Task: estimate the GGA-PBEsol result for Zn<sub>3</sub>S<sub>2</sub>Se in #119 (remark: without LO-TO splitting).
Answer: top zone-centre optical mode 321 1/cm

Q: What does PET-OMat-S (machine-learned potential) give for Mo4Cr2CN in P-3m1 (remark: without LO-TO splitting)?
A: The top zone-centre optical mode is 646 1/cm.

Q: What does GGA-PBEsol give for Sr<sub>2</sub>AsF in #123 (remark: without LO-TO splitting)?
A: The top zone-centre optical mode is 238 1/cm.

Task: estimate the GGA-PBEsol result for TlIn<sub>2</sub>P<sub>3</sub> in #156 (uniaxially strained by +1.5% along [1-100]) (remark: without LO-TO splitting).
Answer: top zone-centre optical mode 320 1/cm

Q: What does MACE-MPA-0 (machine-learned potential) give for Ba<sub>2</sub>Au<sub>3</sub>Sc<sub>3</sub>O<sub>8</sub> in #155 (remark: without LO-TO splitting)?
A: The top zone-centre optical mode is 603 1/cm.

Task: estimate the PET-OMat-S (machine-learned potential) result for CSi<sub>7</sub> in #160 (remark: without LO-TO splitting).
Answer: top zone-centre optical mode 730 1/cm

Q: What does bond-order (force field) give for wurtzite cadmium(II) selenide in #186 (uniaxial ε_[0001] = +2%, ε<sub>⊥</sub> = 0) (remark: without LO-TO splitting)?
A: The top zone-centre optical mode is 222 1/cm.

Q: What does Stillinger-Weber (force field) give for a sheet of WMoS<sub>4</sub> (+3.2% uniaxial strain along the shortest lattice vector) (remark: without LO-TO splitting)?
A: The top zone-centre optical mode is 498 1/cm.

Q: What does GGA-PBEsol give for InGaY2N4 in P-42m (remark: without LO-TO splitting)?
A: The top zone-centre optical mode is 599 1/cm.

Q: What does MACE-MPA-0 (machine-learned potential) give for V<sub>2</sub>WC<sub>3</sub> in #139 (remark: without LO-TO splitting)?
A: The top zone-centre optical mode is 640 1/cm.

Task: estimate the GGA-PBE result for titanium (Ti) in #191 (remark: without LO-TO splitting).
Answer: top zone-centre optical mode 215 1/cm

Task: estimate the PET-OMat-S (machine-learned potential) result for half-Heusler TiNiSi (remark: without LO-TO splitting).
Answer: top zone-centre optical mode 334 1/cm

Task: estimate the DFT-LDA result for InBN<sub>2</sub> in #187 (remark: without LO-TO splitting).
Answer: top zone-centre optical mode 940 1/cm

Q: What does PET-MAD-S 1.6 (machine-learned potential) give for ZrTi<sub>3</sub>Si<sub>4</sub> in #6 (remark: without LO-TO splitting)?
A: The top zone-centre optical mode is 436 1/cm.

Task: estimate the DFT-LDA result for CuAu-I ordered GaInAs<sub>2</sub> in #115 (-1% (001) biaxial strain) (remark: without LO-TO splitting).
Answer: top zone-centre optical mode 249 1/cm

Task: estimate the SevenNet-l3i5 (machine-learned potential) result for L12 Ag<sub>3</sub>In (+1.5% biaxial strain parallel to (110), zero out-of-plane strain) (remark: without LO-TO splitting).
Answer: top zone-centre optical mode 118 1/cm